Simulation summary

DFT (PBE) gives a Sc_Zr center in Zr₃Ge₃N₈ (space group R3) (1 out of 6) a net spin magnetisation per cell of 1 Bohr magnetons and a max. atomic spin moment ms of 0.405 Bohr magnetons.